Calculated properties

Calculations on CoGe2N2S2 (C2/m) (at 2 GPa) with revTPSS yield a N(E) within ~0.2 eV of EF of 0.351 states/eV per atom.
Calculations on LaAuSn (P6₃mc) ((0001)-plane biaxial strain: -2%) with DFT-PBEsol (remark: without LO-TO splitting) yield an ω_max(Γ) of 168 cm-1.
Calculations on RuO2 (P42/mnm) with r²SCAN+D3(BJ) yield a ρλ along the c-axis of 14.71 10⁻¹⁶ Ω m².
Calculations on CsWBr6 (R-3m) with mBEEF yield a N(E) within ~0.2 eV of EF of 1.443 states/eV per atom.
With DFT-PBEsol, we obtain for Pt6AuAs (Fm-3m) (on the lattice of Pt6AuSb) a min. optical phonon freq. at Γ (imag. as negative) of -105.8 cm-1.
Calculations on layered hexagonal MgMoN₂ ((11-20)-plane biaxial strain: +2.4%) with DFT-r2SCAN yield a strain energy per atom of 19.19 meV per atom and an average in-plane stress (tensile positive) of 13.00 GPa.
Calculations on MgIr₂Ga (P4/mmm) with PET-OMAD-S (machine-learned potential) yield a min. optical phonon freq. at Γ (imag. as negative) of 82.75 cm-1.
With MACE-MPA-0 (machine-learned potential), we obtain for Ti₆CuSn₂ (P-62m) a second-order elastic constant C44 of 60.89 GPa, a Poisson's ratio (Hill) of 0.349, a vL (polycrystal) of 5.256 km s⁻¹, a transverse sound velocity vt of the polycrystalline aggregate of 2.528 km s⁻¹ and a Debye temperature from elastic constants of 324.5 K.
With DFT-r2SCAN, we obtain for Al2CO (R-3m) (remark: without LO-TO splitting) an ω_max(Γ) of 786 cm-1.
Calculations on Hf₂TeSeS₈ (P-1) with r²SCAN+D3(BJ) yield a calculated energy band gap of 0.6 eV.
With AM05, we obtain for Sb4GaNAs4 (I-4) a calculated energy band gap of 0.0 eV.
Calculations on Ni3Sn-type Ti₃In with HSE03 yield a N(E) within ~0.4 eV of EF of 0.811 states/eV per atom.